Computed values

crystal; space group; method; remark; net magnetic moment μ [μB per atom]
Cd3MnO4; I4/mmm; r2SCAN+U; -; 0.00
MnTiO4; Pmc21; r2SCAN+U; -; 0.50
Ca3InO4; Fm-3m; r²SCAN; -; 0.00
ScBeSi; P-6m2; r²SCAN; -; 0.00
ThBi2; P4/nmm; r2SCAN+rVV10; -; 0.00
KMgSb; P4/nmm; r2SCAN+rVV10; -; 0.00
WRhPd; Imm2; r²SCAN; -; 0.00
Ba6Pt2Si; P-3m1; r2SCAN+rVV10; the magnetic order is undecided; 0.00
La2Sn2O7 pyrochlore; -; r²SCAN; -; 0.00
TbOCl; P4/nmm; r²SCAN; 4f moments left out; 0.00
Tl3Ti(AsO4)3; P213; r²SCAN; -; 0.00
GaSiO3; P-31m; r²SCAN; -; 0.00
BeWO4; I41/amd; r²SCAN; -; 0.00
AlAsO4; Cmmm; HSEsol; -; 0.00
YHS; P63/mmc; r2SCANh; -; 0.00
Ba2HgPdO4; P4/mmm; r2SCAN+rVV10; -; 0.00
GeSe; Cmcm; r2SCAN+rVV10; -; 0.00
CaTh2Ni2; P-6m2; r²SCAN; -; 0.10
LiInF2; I4/mcm; r2SCAN+rVV10; -; 0.00
ZnSi2S; R3m; r2SCAN+rVV10; -; 0.00
BaHfSe3; Pbca; r2SCAN+rVV10; -; 0.00
HfTa6Fe8Sb7; R3; r²SCAN; -; 0.00
Na8PdGa; P4/nmm; r²SCAN; -; 0.00
SrAg2Si2; I4/mmm; r²SCAN; -; 0.00